Computed values

When MnSnO4 (Cmmm) is calculated with r2SCAN+U, the calculated band gap is 1.20 eV. When Hf$_{3}$GeC$_{2}$ (P6$_{3}$/mmc, #194) is calculated with DFT-HSE06, the calculated band gap is 0.00 eV.